{"compound": "MnCd16Hg15O16Se16", "space_group": "P1", "method": "r²SCAN", "computed energy gap [eV]": 0.00}
{"compound": "Pd2AuBi", "space_group": "P4/mmm", "method": "r²SCAN+rVV10", "crystallographic density Dx [g/cc]": 14.24, "energy above the convex hull of competing phases [meV atom⁻¹]": 102, "E_coh [eV atom⁻¹]": 3.93, "electronic density of states at the Fermi level N(EF) [per eV per atom]": 0.71}